Calculated properties

Compound; Symmetry; System; Method; Remark; Three-axis-averaged transverse orbital Δρ/ρ(0) at Bℓ = 100 T nm (ℓ the mean free path) [%]; Three-axis-averaged transverse orbital Δρ/ρ(0) at Bℓ = 1000 T nm (ℓ the mean free path) [%]; Relative resistivity change from orbital motion in a longitudinal magnetic field, averaged over three axes at Bℓ = 100 T nm [%]; Relative resistivity change from orbital motion in a longitudinal magnetic field, averaged over three axes at Bℓ = 1000 T nm [%]
cubic Laves phase CuBe2; -; r2SCAN structure; PBEsol + Boltzmann transport with a constant mean free path; not checked against measurements; 1.3; 37; 0.61; 10
tantalum cobalt boride TaCoB2; #62; r2SCAN structure, axes b < a < c; r2SCAN + Boltzmann transport with a constant mean free path; not checked against measurements; 2.9; 87; 0.91; 16
intermetallic La4Pb3; #220; r2SCAN structure; PBEsol + Boltzmann transport with a constant mean free path; "not checked against measurements; its Fermi surface is small, so slight doping could change this greatly; it has a gap, or nearly one, in some functional, so may be no metal"; 9.9; 270; 1.6; 12
intermetallic ScNiSn; #189; r2SCAN structure; HSE06 + Boltzmann transport with a constant mean free path; not checked against measurements; 1.1; 47; 0.58; 24
fcc La; #225; r2SCAN structure; r2SCAN + Boltzmann transport with a constant mean free path; "not checked against measurements; the structure isn't fully relaxed; the lattice has imaginary phonons at 295 K in one or more functionals"; 1.2; 33; 0.76; 19
monoclinic CoSb2; P21/c; r2SCAN structure, axes b < a < c; r2SCAN with spin–orbit coupling + Boltzmann transport with a constant mean free path; "not checked against measurements; its Fermi surface is small, so slight doping could change this greatly"; 3.0; 140; 0.89; 17
intermetallic RbHg2; #74; r2SCAN structure, axes a < b < c; PBEsol + Boltzmann transport with a constant mean free path; not checked against measurements; 2.2; 50; 2.0; 31
rhenium arsenide Re3As7; #229; r2SCAN structure; r2SCAN + Boltzmann transport with a constant mean free path; not checked against measurements; 4.5; 110; 1.8; 25